First-principles data

Calculations on Ti8VBi2 (C2/m) with r²SCAN yield a states at the Fermi level of 0.62 per eV per atom.
Calculations on Ti3Co2Rh (P4/mmm) with r²SCAN yield a states at the Fermi level of 0.72 per eV per atom.
Calculations on Ca2YMg5 (I4/mmm) with r²SCAN yield a states at the Fermi level of 0.70 per eV per atom.
Calculations on Cu9ZnAl2 (P4/mmm) with r²SCAN yield a states at the Fermi level of 0.31 per eV per atom.